First-principles data

Calculations on the B_Al–Ga_Al complex in 2H-aluminum nitride (charge +1, spin 1/2, about C1 symmetry, nucleus: Al with 4 N at 1.86 to 1.88 Å, 1.88 Å from the atom with the most spin, the lower in isotropic coupling's size of 2 such) with DFT-HSE06 (remark: the isotropic part lacks core polarization) yield a ²⁷Al isotropic hyperfine coupling constant of -28.2 MHz and a ²⁷Al anisotropic hyperfine constant b (A∥ = a + 2b) of 1.23 MHz.
Calculations on the Ga_Al–V_O complex in alpha-aluminum oxide (charge +1, spin 1/2, about C1 symmetry, nucleus: Al with 5 O at 1.83 to 1.94 Å, 3.3 Å from the atom with the most spin) with r²SCAN on HSE06 geometries (remark: this charge is never the stable one; the isotropic part lacks core polarization) yield a ²⁷Al isotropic hyperfine coupling constant of 72.7 MHz and a ²⁷Al anisotropic hyperfine constant b (A∥ = a + 2b) of 8.22 MHz.
With PBEsol on HSE06 geometries, we obtain for the Al_Ga–Mn_Ga complex in wurtzite gallium nitride (charge -1, spin 5/2, about C1 symmetry, nucleus: Al with 4 N at 1.85 to 1.91 Å, part of the defect, 3.18 Å from the atom with the most spin) (remark: the isotropic part lacks core polarization) a ²⁷Al isotropic hyperfine coupling constant of 3.26 MHz and a ²⁷Al anisotropic hyperfine constant b (A∥ = a + 2b) of 0.54 MHz.